Simulation summary

wurtzite-derived orthorhombic SnZnN2 (No. 33) | DFT-r2SCAN | ρ 6.54 g/cm3 | decomposition energy (negative if stable) -71 meV atom⁻¹ | crystal binding energy relative to isolated atoms 3.67 eV/atom
NiFeGe (No. 63) | DFT-r2SCAN | ρ 8.55 g/cm3 | decomposition energy (negative if stable) 52 meV atom⁻¹ | crystal binding energy relative to isolated atoms 4.53 eV/atom | DOS(E_F) 0.47 per eV per atom
CuCdO2Br (Cmcm) | r2SCAN+rVV10 | ρ 5.98 g/cm3 | decomposition energy (negative if stable) 101 meV atom⁻¹ | crystal binding energy relative to isolated atoms 3.39 eV/atom
Gd4KO2N3 (No. 194) | DFT-r2SCAN | ρ 7.75 g/cm3 | decomposition energy (negative if stable) 3 meV atom⁻¹ | crystal binding energy relative to isolated atoms 5.93 eV/atom
Nb2AlCaO6 (No. 44) | DFT-r2SCAN | ρ 5.05 g/cm3 | decomposition energy (negative if stable) 93 meV atom⁻¹ | crystal binding energy relative to isolated atoms 6.53 eV/atom
Th5Pb2O12 (No. 12) | DFT-r2SCAN | ρ 9.39 g/cm3 | crystal binding energy relative to isolated atoms 7.14 eV/atom
ThHgF6 (No. 11) | DFT-PBEsol | ρ 8.47 g/cm3
PdFeF6 (No. 2) | r2SCAN+U | ρ 4.55 g/cm3 | decomposition energy (negative if stable) 45 meV atom⁻¹
Ti2CrO6 (No. 12) | r2SCAN+U+rVV10 | ρ 4.28 g/cm3 | decomposition energy (negative if stable) 85 meV atom⁻¹
AlCa2AsO6 (No. 148) | DFT-r2SCAN | ρ 4.59 g/cm3 | crystal binding energy relative to isolated atoms 5.48 eV/atom
Ni3MgLi2O6 (No. 12) | DFT-r2SCAN | ρ 4.98 g/cm3 | crystal binding energy relative to isolated atoms 4.70 eV/atom
BiTeCl (No. 129) | r2SCAN+rVV10 | ρ 7.60 g/cm3 | decomposition energy (negative if stable) 139 meV atom⁻¹ | crystal binding energy relative to isolated atoms 2.70 eV/atom
MnO(OH) (P1) | PBE+U | ρ 3.71 g/cm3 [expt.: MnO(OH) (manganite, P21/c): density = 4.3 g/cm³ (specific gravity)]
V2ZnO4 (No. 227) | DFT-r2SCAN | ρ 5.25 g/cm3 | crystal binding energy relative to isolated atoms 5.56 eV/atom [expt.: density = 5.16 g/cm³ (spinel, X-ray density)]
Mo7O43P12 (No. 38) | r2SCAN+U | ρ 3.38 g/cm3 | decomposition energy (negative if stable) 51 meV atom⁻¹
TcVCl6 (No. 163) | r2SCAN+U+rVV10 | ρ 3.31 g/cm3 | decomposition energy (negative if stable) -44 meV atom⁻¹
Li2YScO4 (Pmc21) | DFT-r2SCAN | ρ 3.89 g/cm3 | decomposition energy (negative if stable) 41 meV atom⁻¹ | crystal binding energy relative to isolated atoms 6.00 eV/atom
orthorhombic PbBaO3 | DFT-r2SCAN | ρ 8.26 g/cm3 | decomposition energy (negative if stable) -30 meV atom⁻¹ | crystal binding energy relative to isolated atoms 4.59 eV/atom [expt.: PbBaO3 (perovskite type): density = 8.352 g/cm³ (X-ray cell volume)]
Nb5SiB3 (No. 140) | DFT-PBE | ρ 7.15 g/cm3 | decomposition energy (negative if stable) 353 meV atom⁻¹ | crystal binding energy relative to isolated atoms 6.87 eV/atom | DOS(E_F) 0.62 per eV per atom
CdLi2Ge (No. 164) | DFT-r2SCAN | ρ 4.48 g/cm3 | decomposition energy (negative if stable) -25 meV atom⁻¹ | crystal binding energy relative to isolated atoms 2.36 eV/atom | DOS(E_F) 0.08 per eV per atom
NaBaF3 (Pm-3m) | DFT-PBE | ρ 4.63 g/cm3 | decomposition energy (negative if stable) 153 meV atom⁻¹ | crystal binding energy relative to isolated atoms 4.56 eV/atom
Fe2Bi2Sr3O9 (No. 44) | r2SCAN+rVV10 | ρ 6.63 g/cm3 | decomposition energy (negative if stable) 43 meV atom⁻¹ | crystal binding energy relative to isolated atoms 5.07 eV/atom | DOS(E_F) 0.14 per eV per atom
Ga2Te5 (No. 87), spin-paired calculation | DFT-r2SCAN | ρ 5.62 g/cm3 | crystal binding energy relative to isolated atoms 2.73 eV/atom [expt.: Ga2Te5 (tetragonal, I4/m): density = 5.85 g/cm³]
SrLi2As2 (No. 139) | DFT-r2SCAN | ρ 4.07 g/cm3 | decomposition energy (negative if stable) -13 meV atom⁻¹ | crystal binding energy relative to isolated atoms 3.13 eV/atom